1. Pt5Au [P4/mmm, no. 123], under biaxial strain of -2.4% in the (001) plane: r²SCAN mean density of states in a window of roughly ±0.2 eV centred on E_F 1.314 states/eV per atom, mean in-plane normal stress in the tension-positive convention -6.083 GPa
2. PtGeSi [P-62m, no. 189]: HSE calculated band-gap energy 0.00 eV
3. ordered In0.8Ga0.2P0.8As0.2 [I-4m2, no. 119]: PET-OMat-S (machine-learned potential) V/N 25.9 Å3/atom
4. ordered Ga0.25Al0.75As [P2/m, no. 10]: PET-MAD-S 1.6 (machine-learned potential) V/N 18.6 Å3/atom
5. ordered In0.2Al0.8P0.2As0.8 [R3m, no. 160], uniaxially strained by -1.5% along [0001]: r²SCAN cell parameter a 4.056 Å, unit cell dimension c 48.90 Å, theoretical density 3.957 g cm⁻³, mean distance to the closest neighbouring atom 2.434 Å, minimum distance from P to its nearest neighbors 2.360 Å, longest P bond length in the first coordination shell 2.441 Å
6. KCsLiVTe4 [I-4]: SCAN+rVV10 E_f -0.74 eV/atom
7. SrPd2As2 [Fmmm, no. 69]: r²SCAN V/N 19.9 Å3/atom
8. NbIrPb [F-43m, no. 216]: AK13 calculated band-gap energy 0.78 eV
9. ordered In0.4Ga0.6P0.8Sb0.2 [R3m, no. 160], under biaxial strain of -1.6% in the (0001) plane: SOGGA V/N 23.0 Å3/atom
10. Ta2Cu3IrAl2 [P4mm, no. 99]: r²SCAN mean density of states in a window of roughly ±0.2 eV centred on E_F 0.436 states/eV per atom
11. brannerite-type manganese(II) metavanadate [C2/m, no. 12]: HSE net spin moment 0.56 Bohr magnetons per atom
12. Ti4S7Te [R3m]: r²SCAN bulk modulus B 49 GPa
13. InGa2Al3As4Sb2 [Cm, no. 8]: HSE (remark: doubtful: it includes the strain energy of another functional's geometry) E_mix (ref. In3Al3As4Sb2 and Ga3Al3As4Sb2, both Cm) 0.187 meV/atom
14. CaRh2GaGe [I4mm, no. 107]: DFT-LDA V/N 17.3 Å3/atom
15. SrRhNiGa2 [I-4m2, no. 119]: GGA-PBEsol (remark: without LO-TO splitting) top zone-centre optical mode 264 cm-1
16. ordered Si0.5Ge0.125Sn0.375 [Pmm2, no. 25], P = 1 GPa: DFT-LDA V/N 24.7 Å3/atom